Simulation summary

[GGA-PBE] LaCrO3 (Pnma), spins alternating (010) planes: density ρ = 6.618 g/cc, average nearest-neighbor distance ⟨dNN⟩ = 2.083 Å [observed: LaCrO3 (perovskite, Pnma): density 6.74 g/cm³]
[GGA-PBEsol] EuIn2As2 (P63/mmc), +2% uniaxial strain along [1-100], other dimensions held (remark: doubtful): density of electronic states g(E) within roughly 0.2 eV on either side of the Fermi level = 0.265 states/eV per atom, spin polarization around the Fermi energy = 83.84 %
[MACE-MPA-0+D3(BJ) (machine-learned potential)] O4TiZr (R-3m, #166): formation energy = -3.2 eV atom⁻¹ [observed: O4TiZr (Pbcn): formation enthalpy -2024.1 kJ/mol (298 K)]
[CHGNet 0.3.0 (machine-learned potential)] TaN (P63mc), at 8 GPa (remark: doubtful: it relaxed to a cell whose proportions differ from the given one's by over 8%): softest optical mode frequency at q = 0 (negative if unstable) = 57.93 cm⁻¹
[GGA-PBE] TiSi2TaC4 (P3m1), -1.5% uniaxial strain along [0001]: density of electronic states g(E) within roughly 0.2 eV on either side of the Fermi level = 0.273 states/eV per atom, strain energy = 2.651 meV atom⁻¹, uniaxial stress σ (positive in tension) = -4.378 GPa
[GGA-PBEsol] Sb2Se2Te, two-dimensional structure, in-plane εxx = εyy = +4.5%: strain energy = 28.47 meV atom⁻¹, mean in-plane stress (σxx + σyy)/2 (negative in compression) = 3.386 N/m
[HSE] CsBaClBr2 (P4/mmm): theoretical energy band gap = 5.3 eV
[MACE-MPA-0 (machine-learned potential)] CoPtSi2 (P21, #4), ε_biax = -2% in the (001) plane: strain energy = 2.318 meV atom⁻¹, mean in-plane stress (negative in compression) = -1.419 GPa
[r²SCAN] Al5Ga3N8 (P3m1, #156), P3m1 ordering, 38% unlike pairs: theoretical energy band gap = 3.5 eV
[LDA] B2 RuV (Pm-3m, #221), ε_biax = +1% in the (001) plane (remark: without LO-TO splitting): highest Γ-point phonon frequency = 86 cm⁻¹
[GGA-PBEsol] As2S2Se, two-dimensional structure: VBM depth below vacuum = 5.7 eV
[GGA-PBEsol] SSiSr3 (P3m1, #156): average volume per atom = 33 Å³ per atom
[SevenNet-l3i5 (machine-learned potential)] Br3NY2 (Ibam, #72), pressurized to 4.5 GPa: average volume per atom = 23 Å³ per atom
[PET-OMat-S (machine-learned potential)] Mn3Al (Fm-3m) (remark: not the ground state): average volume per atom = 12 Å³ per atom
[WC] Ag6SiZn (Pmm2, #25): density of electronic states g(E) within roughly 0.2 eV on either side of the Fermi level = 0.242 states/eV per atom
[MACE-MPA-0 (machine-learned potential)] CuGe3Se3Te (P4/mmm, #123): modulus of rigidity (Hill average) = 31.77 GPa, modulus of elasticity (Hill average) = 81.08 GPa, elastic tensor component C11 = 135.2 GPa, elastic tensor component C12 = 18.42 GPa, elastic tensor component C13 = 22.92 GPa, elastic tensor component C33 = 144.9 GPa
[r²SCAN] LiLaHfZrO6 (I-4): formation energy = -3.5 eV atom⁻¹
[PET-MAD-S 1.6 (machine-learned potential)] rock-salt PbSe (Fm-3m, #225) (remark: doubtful: it includes the strain energy of another functional's geometry): formation energy = -0.7 eV atom⁻¹ [observed: formation enthalpy -102.9 kJ/mol (298 K)]
[GGA-PBEsol] CoPd (R-3m, #166), ε_biax = -1.5% in the (0001) plane (remark: not the ground state): a-axis length = 2.605 Å, cell length c = 12.77 Å, density ρ = 10.98 g/cc, average nearest-neighbor distance ⟨dNN⟩ = 2.605 Å, minimum first-shell distance around Co = 2.605 Å, longest Co–X distance (X = first-shell neighbor) = 2.605 Å
[r²SCAN] BiF4Rb (R-3m, #166): formation energy = -2.8 eV atom⁻¹
[LDA] CsF5PbSn (Fmmm, #69): CBM effective mass = 0.60 m₀
[LDA] CsNaNbSe2 (P3m1, #156): density of electronic states g(E) within roughly 0.2 eV on either side of the Fermi level = 0.562 states/eV per atom
[GGA-PBEsol] Cr (Im-3m, #229): density of electronic states g(E) within roughly 0.2 eV on either side of the Fermi level = 0.690 states/eV per atom, mean Fermi velocity ⟨vF⟩ = 5.445 10⁵ m/s, modulus of rigidity (Hill average) = 134.7 GPa, modulus of elasticity (Hill average) = 349.0 GPa, elastic tensor component C11 = 540.5 GPa, elastic tensor component C12 = 157.4 GPa [observed: shear modulus 115.4 GPa, Young's modulus 289 GPa (293 K), C11 350 GPa (bcc), C12 70.2 GPa (bcc, 300 K)]
[GGA-PBE] Co4NiRh2 (Imm2, #44), ε_biax = -0.8% in the (100) plane: density of electronic states g(E) within roughly 0.2 eV on either side of the Fermi level = 1.322 states/eV per atom, spin polarization around the Fermi energy = -32.40 %, max. atomic spin moment ms = 1.816 Bohr magnetons, strain energy = 2.001 meV atom⁻¹, mean in-plane stress (negative in compression) = -3.332 GPa